Computed values

## IrSi [Pm-3m, cubic], in the CoSi lattice
PW91 results
density of states within about 0.2 eV of the Fermi energy: 0.939 states/eV per atom

## ZrCo2Si2 [I4/mmm, tetragonal], ε_[110] = -1.5%, uniaxial
WC results
density of states within about 0.2 eV of the Fermi energy: 0.479 states/eV per atom

## In3Ag3Mg2 [P-6m2, hexagonal], ε_biax = +1.2% in the (0001) plane
DFT (LDA) results
density of states within about 0.2 eV of the Fermi energy: 0.276 states/eV per atom
E(ε) − E(0): 1.838 meV/atom
mean in-plane stress σ∥ (positive = tensile): 1.299 GPa

## hexagonal MnTe
DFT-PBEsol results
remark: doubtful
density of states within about 0.2 eV of the Fermi energy: 0.197 states/eV per atom

## PbHg [P-6m2, hexagonal]
DFT-PBEsol results
density of states within about 0.2 eV of the Fermi energy: 0.409 states/eV per atom

## VTaN2 [P-6m2, hexagonal], ε_biax = +2% in the (0001) plane
r²SCAN+SOC results
density of states within about 0.2 eV of the Fermi energy: 0.071 states/eV per atom

## Ta2ZrC3 [Immm], on the lattice of Ta2TiC3
DFT (LDA) results
density of states within about 0.2 eV of the Fermi energy: 0.274 states/eV per atom

## TiMo7 [C2/m], -3% uniaxial strain along [001], other dimensions held
DFT-r2SCAN results
density of states within about 0.2 eV of the Fermi energy: 0.471 states/eV per atom
uniaxial stress (tension positive): -12.61 GPa